Computed values

[DFT-PBEsol] CdHg3S3Te (R3m): volume = 27.3 Å³/atom
[DFT-r2SCAN] LiAuP2 (C2/m): calculated band gap = 0.41 eV